With TM, we obtain for a (110)-oriented surface of Ag1 Br4 Cs5 (I4/mmm) (14.5 Å thick film) a valence band maximum below the vacuum level of 3.5 eV.

With r²SCAN+D4, we obtain for a (010)-oriented surface of Cd1 Se3 Zn2 (Cc) (12.3 Å thick film) a valence band maximum below the vacuum level of 5.9 eV.